IrZr4Si4 (C2/m) was studied in r²SCAN, where its net moment equals 0.00 μB/atom.
NiZnLa2S6 (P2_12_12_1) was studied in r²SCAN+rVV10, where its net moment equals 0.00 μB/atom.
Co2NbLiB8 (Amm2) was studied in r²SCAN, where its net moment equals 0.00 μB/atom.
Fe22Ni7O40 (P-1) was studied in r²SCAN+U, where its net moment equals 0.35 μB/atom.